Computed values

Q: What does PET-OMat-S (machine-learned potential) give for Sc5AgAu4 in P4/mmm, No. 123?
A: The enthalpy of formation is -0.7 eV per atom.